First-principles data

We ran r²SCAN on MgAl₂Se₄ (R3̄m) (remark: the crystal is unstable) and found that its reaction energy ΔE_rxn for decomposition releasing Se(s) is 1.68 eV per Se atom.